{"compound": "α-cristobalite SiO₂ (101) with silanol number αOH = 4.9 nm⁻² (single silanols)", "system": "O atom (in C5H14OSbSeSi; bonded to C and Sb; accepting an H bond from O) of the adsorbed product of the step O-Sb(OEt)2* + Se(SiMe3)2 → O-Sb(OEt)(Se(SiMe3))* + SiMe3(OEt) (earlier: Sb(OEt)3 binds at O-H and loses OEt as EtOH), coverage 0.61 per nm²", "method": "r2SCAN ΔSCF on r2SCAN+rVV10 geometries", "remark": "its lab check passed, but had no case like this; the product may have lower forms; less sure, as electrons probably drifted into a level that the hole pulls down", "O 1s BE (vs. E_vac of the adsorbate-free surface, one-point calibration to experiment) [eV]": 537.15, "EB(O 1s) − EB(substrate O 1s) [eV]": -0.82, "final-state contribution to the O 1s core-level shift relative to the substrate peak [eV]": -0.84}
{"compound": "am-HfO₂ with a surface OH concentration of 6.7 per nm²", "system": "surface O atom (bonded to H and Hf, and to Si of the adsorbate; 1.3 Å below the adsorbate-free surface's top heavy atom) beside intact adsorbed SiH2, coverage 0.84 per nm²", "method": "PBEsol ΔSCF on r2SCAN+rVV10 geometries", "remark": "its lab check passed, but had no case like this; one small patch, and a learned potential made the glass; at best metastable, as a reacted form is lower; a bond of the surface opens", "O 1s BE (vs. E_vac of the adsorbate-free surface, one-point calibration to experiment) [eV]": 537.03, "EB(O 1s) − EB(substrate O 1s) [eV]": 2.51}
{"compound": "surface-hydroxylated (0001) α-Al₂O₃ (areal density of bridging OH = 15.3 nm⁻²)", "system": "surface O atom (bonded to 2 Al, and to Al of the adsorbate; level with the adsorbate-free surface's top heavy atom; one of 3 alike) beside the adsorbed product of the step O-H* + (O)2AlEt* → (O)3Al* + C2H6 (earlier: AlEt3 monomer binds at O-H and loses Et as C2H6, then the grafted group loses Et as C2H6 to another O-H), coverage 0.73 per nm²", "method": "HSE06 ΔSCF on r2SCAN+rVV10 geometries", "remark": "its lab check passed, but had no case like this; the product may have lower forms", "O 1s BE (vs. E_vac of the adsorbate-free surface, one-point calibration to experiment) [eV]": 533.92, "EB(O 1s) − EB(substrate O 1s) [eV]": -0.23}